Computed values

When NaNbS2 (P-6m2) is calculated with LDA, the hole mass (harmonic mean over directions) is 0.647 m_e. When CaHgPH (P63mc) is calculated with SevenNet-l3i5 (machine-learned potential) (remark: without LO-TO splitting), the highest zone-center phonon is 1271 cm-1. We ran PET-MAD-S 1.6 (machine-learned potential) on AsSbSeTe2 (C2) (at 3 GPa) and found that its volume is 28 Å³/atom. We ran PBEsol on Co3Al2 (P4/mmm) and found that its volume is 11 Å³/atom. We ran r2SCAN on Mn2Hf3Si4 (C2/m) (under biaxial strain of +0.75% in the (001) plane) and found that its longest distance from Mn to its first shell of neighbours is 2.341 Å and its strain normal to the (001) plane is -0.440 %. When ordered SrCaSi0.5Ge0.5 (Imma) (under biaxial strain of -3% in the (001) plane) is calculated with r2SCAN, the hole mass (harmonic mean over directions) is 0.311 m_e, the energy relative to the unstrained cell is 10.20 meV/atom and the mean in-plane stress, positive in tension is -1.777 GPa. We ran r2SCAN on Cs2CaZn2S4 (C2/m) (remark: doubtful) and found that its hole mass (harmonic mean over directions) is 0.886 m_e. When ordered Ga0.875Al0.125Te0.125Se0.875 (P3m1) (uniaxial strain ε = +1% along [1-100]) is calculated with MACE-MPA-0+D3(BJ) (machine-learned potential), the energy relative to the unstrained cell is 0.552 meV/atom and the uniaxial stress, positive in tension is 0.702 GPa. When L10 PtMn (uniaxial strain ε = +2.25% along [100]) is calculated with LDA, the magnetic moment is 0.0 μB/atom. We ran mBEEF on La5Cd2Sn (I4/mcm) and found that its density of states within about 0.4 eV of the Fermi level is 1.186 states/eV per atom. We ran WC on FeAuSb4 (P2/m) (under biaxial strain of -3% in the (001) plane) and found that its calculated band gap is 0.0 eV. We ran rVV10 on MgMnSi (P4/nmm) (uniaxial strain ε = -1.2% along [001]) and found that its magnetic moment is 0.6 μB/atom. When Zr4MoN5 (R-3m) is calculated with SOGGA (remark: doubtful: it includes the strain energy of another functional's geometry), the formation energy is -1.6 eV/atom. When monoclinic CBr4 (at a pressure of 4 GPa) is calculated with r2SCAN+D3(BJ), the longest distance from C to its first shell of neighbours is 1.943 Å and the change in volume is -20.45 %. We ran PBEsol on CrAlF6 (Fm-3m) and found that its calculated band gap is 1.6 eV. When Hf5ZrSe3 (R3) is calculated with SCAN (remark: doubtful: it includes the strain energy of another functional's geometry), the formation energy is -0.8 eV/atom.